r2SCAN predicts that an O atom (bonded to 2 Ga; 3.26 Å from the defect) at an O vacancy (charge +2; the missing O was bonded to 2 In and 1 Ga; nearest metals In at 2.2 Å, Ga at 2.8 Å, In at 3.0 Å, Zn at 3.2 Å and Ga at 3.3 Å) in amorphous mixed oxide of indium, gallium and zinc in the atomic proportions 1:3:2 (remark: such values missed their lab check; a learned potential made the glass) has a ¹⁷O quadrupole coupling C_Q (eQV_zz/h) of -5.19 MHz and an EFG asymmetry parameter η of 0.79.
LAK on r²SCAN geometries gives an O atom (bonded to 1 In and 2 Ga at 1.83 to 2.17 Å) in amorphous indium-gallium oxide (3:1 In:Ga) (quenched structure 6, no defects) (remark: such values missed their lab check; a learned potential made the glass) a ¹⁷O quadrupole coupling C_Q (eQV_zz/h) of 4.24 MHz.